{"formula": "K2(BF4)F2", "sg": "Cm", "xc": "r2SCAN meta-GGA", "formation energy from the elements [eV/atom]": -2.81}
{"formula": "Ba3NI3", "sg": "C2/m", "xc": "r2SCAN+rVV10", "formation energy from the elements [eV/atom]": -1.71}
{"formula": "Li2PbPuSe4", "sg": "P2/m", "xc": "r2SCAN meta-GGA", "formation energy from the elements [eV/atom]": -1.29}
{"formula": "Ba-Au compound Ba4Au3", "sg": "C2/m", "xc": "r2SCAN meta-GGA", "formation energy from the elements [eV/atom]": -0.67}
{"formula": "LaY2Ag2Al7", "sg": "R-3m", "xc": "r2SCAN meta-GGA", "formation energy from the elements [eV/atom]": -0.53}
{"formula": "C12H8CdN8S2", "sg": "P-1", "xc": "r2SCAN+rVV10", "formation energy from the elements [eV/atom]": 0.06}
{"formula": "Np2O4F", "sg": "R-3m", "xc": "r2SCAN meta-GGA", "formation energy from the elements [eV/atom]": -3.47}
{"formula": "Sr-Ir-In-Ga compound SrIrIn2Ga2", "sg": "Pmma", "xc": "r2SCAN meta-GGA", "formation energy from the elements [eV/atom]": -0.55}
{"formula": "Ni-Ir compound NiIr8", "sg": "I4/mmm", "xc": "r2SCAN meta-GGA", "formation energy from the elements [eV/atom]": 0.03}
{"formula": "YZr2Ga2", "sg": "P4/mbm", "xc": "r2SCAN meta-GGA", "formation energy from the elements [eV/atom]": -0.53}
{"formula": "TiNi14Zn", "sg": "P4/mmm", "xc": "r2SCAN meta-GGA", "formation energy from the elements [eV/atom]": -0.11}
{"formula": "cubic Laves phase SrPd2", "sg": "Fd-3m", "xc": "r2SCAN meta-GGA", "formation energy from the elements [eV/atom]": -0.66}
{"formula": "K3Np(PO4)2", "sg": "P2_1/m", "xc": "r2SCAN+U", "formation energy from the elements [eV/atom]": -2.83}
{"formula": "ZrTi2NiPd3As4", "sg": "Pm", "xc": "r2SCAN meta-GGA", "formation energy from the elements [eV/atom]": -0.78}
{"formula": "Ca-Y-Pd-Al compound CaYPd4Al2", "sg": "P-6m2", "xc": "r2SCAN meta-GGA", "formation energy from the elements [eV/atom]": -0.88}
{"formula": "La-In-Sn compound La14InSn", "sg": "P4/mmm", "xc": "r2SCAN meta-GGA", "formation energy from the elements [eV/atom]": -0.22}
{"formula": "GdInTe2 (gadolinium indium telluride)", "sg": "R-3m", "xc": "r2SCAN+rVV10", "formation energy from the elements [eV/atom]": -1.12}
{"formula": "Sr2Ni3IrGe4 (strontium nickel iridium germanide)", "sg": "P-4m2", "xc": "r2SCAN meta-GGA", "formation energy from the elements [eV/atom]": -0.53}
{"formula": "SrNi4As2 (strontium nickel arsenide)", "sg": "R-3m", "xc": "r2SCAN meta-GGA", "formation energy from the elements [eV/atom]": -0.50}
{"formula": "Rb2HgB9Se9", "sg": "P-1", "xc": "r2SCAN meta-GGA", "formation energy from the elements [eV/atom]": -0.52}
{"formula": "CaSn(OH)2Br2", "sg": "P3m1", "xc": "r2SCAN meta-GGA", "formation energy from the elements [eV/atom]": -1.56}
{"formula": "Ti-Fe-Rh compound Ti5FeRh4", "sg": "P4/mmm", "xc": "r2SCAN meta-GGA", "formation energy from the elements [eV/atom]": -0.69}
{"formula": "Fe3Se4", "sg": "I41", "expt.": "Fe3Se4 (γ): formation enthalpy = -212.1 kJ/mol (298.15 K, direct synthesis calorimetry)", "xc": "r2SCAN meta-GGA", "formation energy from the elements [eV/atom]": -0.30}
{"formula": "YRh2GaGe", "sg": "I4mm", "xc": "r2SCAN meta-GGA", "formation energy from the elements [eV/atom]": -0.94}